DFT results

Sc$_{2}$Au$_{2}$Ga in P4/mbm by r2SCAN -> d$_{NN}$(Sc–Au) 2.73 Å, d$_{NN}$(Au–Ga) 2.91 Å
CaPdF$_{6}$ in P-31c by r2SCAN -> d$_{NN}$(Pd–F) 1.91 Å, d$_{NN}$(Ca–F) 2.27 Å
LaPd$_{3}$Ge in Cmcm by r2SCAN -> d$_{NN}$(Pd–Ge) 2.43 Å, d$_{NN}$(La–Pd) 3.01 Å
gallosilicate sodalite Na$_{4}$Ga$_{3}$Si$_{3}$O$_{12}$Cl by r2SCAN -> d$_{NN}$(Si–O) 1.63 Å, d$_{NN}$(Ga–O) 1.83 Å, d$_{NN}$(Na–O) 2.30 Å, d$_{NN}$(Na–Cl) 2.68 Å
Y$_{2}$HfIr$_{3}$ in P4/mmm by r2SCAN -> d$_{NN}$(Hf–Ir) 2.79 Å, d$_{NN}$(Y–Ir) 2.94 Å
ScZrNi$_{10}$ in Pmmm by r2SCAN -> d$_{NN}$(Ni–Ni) 2.34 Å, d$_{NN}$(Sc–Ni) 2.71 Å, d$_{NN}$(Zr–Ni) 2.71 Å
HgTiI$_{3}$ in P-6c2 by r²SCAN+U+rVV10 -> d$_{NN}$(Ti–I) 2.82 Å, d$_{NN}$(Hg–Hg) 3.34 Å
Hf$_{2}$NbPd$_{9}$ in P4/mmm by r2SCAN -> d$_{NN}$(Hf–Pd) 2.80 Å, d$_{NN}$(Nb–Pd) 2.81 Å, d$_{NN}$(Pd–Pd) 2.81 Å
MgPt$_{7}$Ge$_{2}$ in I4/mmm by r2SCAN -> d$_{NN}$(Pt–Ge) 2.49 Å, d$_{NN}$(Mg–Pt) 2.81 Å, d$_{NN}$(Pt–Pt) 2.81 Å
NaAs in P212121 by r2SCAN -> d$_{NN}$(As–As) 2.46 Å, d$_{NN}$(Na–As) 2.95 Å
K$_{3}$La$_{3}$ZrS$_{8}$ in R-3m by r²SCAN+rVV10 -> d$_{NN}$(Zr–S) 2.61 Å, d$_{NN}$(La–S) 2.87 Å, d$_{NN}$(K–S) 3.19 Å
Cu$_{2}$Ga$_{2}$Al in Pmmn by r2SCAN -> d$_{NN}$(Cu–Ga) 2.47 Å, d$_{NN}$(Cu–Al) 2.48 Å